iridium tetrafluoride in Fdd2, (100) facet, 14.0 Å film by HSE06 hybrid DFT -> highest spin moment of any atom 1.547 μB
Sr3HfFeRuO9 in P3m1 by r2SCAN meta-GGA -> cell volume per atom 12.2 Å³ per atom
Cu2CdSiS4 in Pmn21, Ca substituting for Cu, 1 in 8 by r2SCAN+rVV10 -> energy of substitution -1.15 eV
NiPdF6 in R-3, (10-10) facet, 4.3 Å film by r2SCAN meta-GGA -> work function Φ 8.35 eV
Ni4TiMg3 in P4/mmm, (110) facet, 10.5 Å film by r2SCAN meta-GGA -> work function Φ 4.05 eV
Mo4S2SeTe5 in P3m1 by r2SCAN+rVV10 -> lattice constant a 3.420 Å, c-axis length 27.24 Å
AlAuCaSr in Amm2 by r2SCAN meta-GGA -> ΔHf -0.51 eV atom⁻¹
Cu2USr2S5 in C2/m, (010) facet, 5.9 Å film by HSE06 hybrid DFT -> highest spin moment of any atom 2.302 μB
TaNiGe in Pnma by TM (remark: doubtful: it includes the strain energy of another functional's geometry) -> ΔHf -0.55 eV atom⁻¹
RuCo2Ni3Al6 in Pmm2, Mn substituting for Ni (next to 8 Al, 5 Ni and 1 Ru), 1 in 6 by r2SCAN meta-GGA -> lattice constant a 2.968 Å, lattice constant b 5.779 Å, c-axis length 8.486 Å, average of the 14 shortest interatomic distances from the doping site 2.700 Å, change in cell volume per atom 1.556 %
LaCaSe2 in I41/amd, neutral Ca vacancy defect, 32-atom cell, from the pure elements by r2SCAN meta-GGA -> E_form 1.85 eV
Sn6CuAu3Ni2 in P-3m1 by r2SCAN meta-GGA -> density of electronic states g(E) within roughly 0.4 eV on either side of the Fermi level 0.378 states/eV per atom
In8P3As4Sb in R3m, neutral Cu in an interstitial position, 48-atom cell by r2SCAN+rVV10 -> calculated E_gap (HOMO-LUMO) 0.000 eV
RuYSi in P4/nmm, Ti-for-Ru substitution, 1 in 8 by DFT (PBEsol) -> density of electronic states g(E) within roughly 0.4 eV on either side of the Fermi level 0.755 states/eV per atom
Ag2YLa in Fm-3m, (110) facet, 10.4 Å film by HSE06 hybrid DFT (remark: doubtful: it includes the strain energy of another functional's geometry) -> surface energy per unit area 0.89 J/m2
Y6C2N in C2/m by DFT (PBEsol) -> density of electronic states g(E) within roughly 0.2 eV on either side of the Fermi level 0.906 states/eV per atom, GH 31.68 GPa, polycrystalline Young's modulus (Hill) 82.65 GPa, ν (Hill average) 0.304, polycrystalline longitudinal sound velocity 4.797 km s⁻¹, transverse wave speed cT in a polycrystalline solid 2.544 km s⁻¹